First-principles data

| formula | space group | system | theory | remark | result |
|---|---|---|---|---|---|
| GaAl4N2P3 | R3m | +1.6% biaxial strain in the (10-10) plane | PET-MAD-S 1.6 (machine-learned potential) | - | cell volume per atom 16.6 Å3/atom |
| NTi8 | No. 136 | - | DFT-PBEsol | - | ΔEf -0.41 eV per atom |
| AuO2Pt | No. 10 | - | DFT-r2SCAN | - | shortest bond length from Au to its first coordination sphere 1.997 Å; maximum first-shell bond length around gold 3.428 Å |
| C2NbW | No. 25 | - | DFT-r2SCAN | - | cell volume per atom 11.0 Å3/atom |
| HLiTe | No. 26 | - | BLYP | - | theoretical energy gap 1.86 eV |
| Ag2CuSbSe4 | No. 25 | - | DFT (LDA) | doubtful: it includes the strain energy of another functional's geometry | ΔE vs. I-42m order 54.39 meV atom⁻¹ |
| Ga2HfMgO6 | No. 146 | - | DFT-r2SCAN | - | volumetric mass density 6.945 g cm⁻³; mean distance to the closest neighbouring atom 1.952 Å; unit cell dimension a 5.131 Å; unit-cell edge length c 13.79 Å; average distance from the Hf site to its 6 nearest neighbors 2.083 Å |
| Ti2Co3NiSi4 | C222 | - | DFT-r2SCAN | - | volumetric mass density 5.854 g cm⁻³; mean distance to the closest neighbouring atom 2.316 Å; unit cell dimension a 5.098 Å; cell parameter along the b axis 9.686 Å; unit-cell edge length c 5.096 Å; average distance from the Ti site to its 16 nearest neighbors 2.905 Å |
| AuCuIn2Pd6 | No. 2 | (001) in-plane biaxial strain of +0.8% | DFT-r2SCAN | - | maximum first-shell bond length around copper 3.051 Å; relative change in the (001) interplanar spacing -0.702 % |
| CrMoP2 | P-3m1 | - | DFT-PBEsol | - | DOS near EF (about ±0.4 eV) 0.541 states/eV per atom; total energy with respect to the P-6m2 configuration with 12% unlike-atom pairs -2.165 meV atom⁻¹ |
| AcCuF6 | R-3m | - | SevenNet-l3i5+D3(BJ) (machine-learned potential) | not the ground state | B0 111 GPa |
| BaCuO6Se | No. 149 | with the lattice vectors of BaCuTeO6 | PBEsol+DMFT | - | largest persistent d-electron local moment in the paramagnet 0.190 Bohr magnetons; largest instantaneous d-shell magnetic moment 0.945 Bohr magnetons; QP mass enhancement 1.202 |
| S6TiZr | No. 2 | - | BEEF-vdW | - | me* 0.94 m_e |
| AgAuGa4Pt2 | No. 6 | (010) in-plane biaxial strain of +1% | DFT-PBEsol | - | cell volume per atom 16.5 Å3/atom |
| alpha-GeTe | R3m | +4.5% shear strain between [1-100] and [11-20] | DFT-HSE06 | - | mean distance to the closest neighbouring atom 2.791 Å; shortest bond length from Ge to its first coordination sphere 2.791 Å; maximum first-shell bond length around germanium 3.299 Å |
| Cd3Se2Te2Zn | No. 8 | P1 configuration, 50% heteroatomic pairs | PET-OMAD-S (machine-learned potential) | - | cell volume per atom 29.4 Å3/atom |